First-principles data

According to LDA, monoclinic Pb₄Cd₂Se₃S₃ (space group C2, No. 5) (remark: doubtful: it includes the strain energy of another functional's geometry) has a ΔH_f of -0.5 eV per atom. At the GGA-PBEsol level, orthorhombic Cs₂Cu₂SSe (space group Amm2, No. 38) shows a ΔH_f of -0.7 eV per atom.